InGeTe (space group No. 166) by MACE-MPA-0+D3(BJ) (machine-learned potential) → formation energy -0.13 eV/atom
CaTl2Br4 (space group C2/m) by PET-OMAD-S (machine-learned potential) → formation energy -1.44 eV/atom
Zn3SeTe2 (space group No. 9) by DFT-LDA (remark: doubtful: it includes the strain energy of another functional's geometry) → formation energy -0.48 eV/atom
Ir3SeSTe4 (space group No. 8) by DFT-LDA (remark: doubtful: it includes the strain energy of another functional's geometry) → formation energy -0.35 eV/atom